First-principles data

Q: What does r2SCAN, of the electrons alone, at long wavelengths give for Cs6PbSe4 (P63mc)?
A: The optical birefringence is 0.017 and the optical refractive index is 2.038.

Q: What does r2SCAN give for Zn2PI (No. 33) (temperature: 300)?
A: The c-axis lattice thermal conductivity at 300 K from the Boltzmann transport equation with r2SCAN is 0.82 W/mK and the r2SCAN isotope effect P = (κ_pure − κ_nat)/κ_nat on the lattice thermal conductivity at 300 K is 1.04 %.

Q: What does r2SCAN+rVV10 give for a Ca5Au4(001) slab (No. 14)?
A: The E_vac − E_F is 2.89 eV.

Q: What does Boltzmann equation in r2SCAN give for BaPd2S4 (No. 11)?
A: The coherence fraction κ_C/(κ_P + κ_C) at 300 K from r2SCAN BTE calculations is 4.57 %, the max/min LTC anisotropy at 300 K (DFT-r2SCAN + BTE) is 1.82, the minimum over directions of the lattice thermal conductivity κ_l at 300 K from r2SCAN Boltzmann transport is 2.03 W/mK, the average phonon linewidth-to-frequency ratio at 300 K from the Boltzmann transport equation with r2SCAN is 1.52 % and the isotropic average of the lattice thermal conductivity at 300 K at the r2SCAN level is 2.8 W/mK.

Task: estimate the r2SCAN+U result for laihunite (Fe3Si2O8).
Answer: bulk modulus K 131 GPa

Task: estimate the r2SCAN+rVV10 result for Sr2CaRh (No. 63).
Answer: magnetization M 0.00 μB per atom

Task: estimate the r2SCAN+U result for GdCrF6 (R-3).
Answer: bulk modulus K 11 GPa

Task: estimate the r2SCAN result for a Ca2Pd2Bi(100) slab (No. 43).
Answer: surface energy per unit area 0.66 J m⁻²

Task: estimate the r2SCAN result for Mo4N3 (No. 44).
Answer: formation enthalpy -0.46 eV per atom

Q: What does r2SCAN give for Y4In2N (No. 139) (temperature: 300) (remark: without scattering by electrons; metallic, and in good metals electrons carry most of the heat; the lattice part leaves out scattering by electrons, so may be too high)?
A: The lattice contribution to the thermal conductivity at 300 K, maximized over direction (Boltzmann equation, r2SCAN functional) is 4.58 W/mK, the average lattice thermal conductivity κ_L at 300 K without isotope scattering (Boltzmann transport equation, r2SCAN) is 3.47 W/mK, the r2SCAN-BTE κ_l ∥ a at 300 K is 4.58 W/mK, the κ_lat,b (300 K, BTE, r2SCAN) is 4.58 W/mK and the c-axis lattice thermal conductivity at 300 K from the Boltzmann transport equation with r2SCAN is 1.26 W/mK.

Task: estimate the r2SCAN, for the best-conducting or the mean polarisation result for TlHo5Te4 (No. 87) (remark: above a zero of ε1 at 1.05 eV that is too damped to count).
Answer: lowest plasmon energy ħω_p (highest-conductivity or averaged polarization) 16.04 eV

Q: What does r2SCAN+rVV10 give for Bi3SbSe6 (No. 160)?
A: The magnetization M is 0.00 μB per atom.